With PET-OMat-S+D3(BJ) (machine-learned potential), we obtain for the rocksalt sodium fluoride (1 1 0) surface (11.3 Å film) an E_surf of 0.9 J/m2. When TiO2 (brookite, Pbca) is measured, the mean surface energy is 1 J/m² (calorimetry). With DFT (PBE), we obtain for the (010) surface of brookite TiO2 [Pbca] (4.6 Å film) an E_surf of 0.6 J/m2. Calculations on the AlBP2 (0 1 0) surface [Cm, monoclinic] (6.6 Å film) with DFT (PBEsol) yield an E_surf of 1.0 J/m2. With DFT (r2SCAN), we obtain for the (100) surface of Zn4Se2TeS [I-42m] (11.4 Å film) an E_surf of 0.9 J/m2. Calculations on the CoNiSi2 (1 0 0) surface [P2_1, monoclinic] (8.8 Å film) with r2SCAN+rVV10 (remark: doubtful: it includes the strain energy of another functional's geometry) yield an E_surf of 2.4 J/m2. Calculations on the pyrite-type palladium diselenide (1 0 0) surface (6.2 Å film) with PET-OMat-S (machine-learned potential) yield an E_surf of 0.2 J/m2. Calculations on the ordered Zr0.2Ti0.8N (0 0 1) surface [Immm, orthorhombic] (7.6 Å film) with SevenNet-l3i5 (machine-learned potential) yield an E_surf of 2.5 J/m2. Calculations on the orthorhombic chromium arsenide (1 0 0) surface (11.2 Å film) with CHGNet 0.3.0 (machine-learned potential) (remark: doubtful: the cells may differ in a second way, such as a distortion that only some of them made, so their differences needn't come from the stated change) yield an E_surf of 1.1 J/m2. Calculations on the ClGePSn (11-20) surface [R3m, rhombohedral] (3.9 Å film) with DFT (PBE) (remark: doubtful: it includes the strain energy of another functional's geometry) yield an E_surf of 0.2 J/m2. Calculations on the hexagonal nickel(II) selenide (10-10) surface (9.5 Å film) with BLYP yield an E_surf of 0.3 J/m2. Calculations on the orthorhombic zinc germanium nitride (0 1 0) surface (9.6 Å film) with PBEsol+D3 (remark: doubtful: it includes the strain energy of another functional's geometry) yield an E_surf of 2.3 J/m2. Measurements on the (0001) surface of Zn (P63/mmc) find a surface energy of 0.575 J/m² (hcp, single crystal, (0001) face, cleavage). With WC, we obtain for the hcp zinc (0001) surface [P6_3/mmc, hexagonal] (14.8 Å film) (remark: doubtful: it includes the strain energy of another functional's geometry) an E_surf of 0.5 J/m2. With PET-OMAD-S (machine-learned potential), we obtain for the (1 1 0) face of AlTaO4 (aluminium tantalate) [I4_1md, tetragonal] (6.9 Å film) an E_surf of 1.3 J/m2. With PET-MAD-S 1.6 (machine-learned potential), we obtain for the AlAs2Ga2Sb (11-20) surface [P3m1, trigonal] (4.2 Å film) an E_surf of 0.5 J/m2. With DFT (PBE), we obtain for the (11-20) face of BaSi2 (barium disilicide) [P6/mmm, hexagonal] (10.2 Å film) (remark: doubtful: it includes the strain energy of another functional's geometry) an E_surf of 0.3 J/m2. Calculations on the (110) surface of Cd2SSe [P4/mmm] (5.5 Å film) with PET-OMAD-S (machine-learned potential) yield an E_surf of 0.3 J/m2.